DFT results

| Formula | Space group | System | Method | Remark | Defect–dislocation binding energy at EF = EV + 0.17 eV, positive for attraction [eV] | Defect–dislocation binding energy at EF = EV + 1.08 eV, positive for attraction [eV] |
|---|---|---|---|---|---|---|
| GaAs | F-43m | Mg on Ga's site at the As core of the perfect 60° dislocation, Burgers vector 1/2⟨110⟩, line along ⟨110⟩, glide plane (111), core structure: glide set, with a 5/7 ring and a single period, one defect per 16.0 Å of line | HSE06 on r2SCAN geometries | the same calculation in r2SCAN missed its lab check in Si; includes the potential of a charged line, which depends on the cell | 1.44 | 0.71 |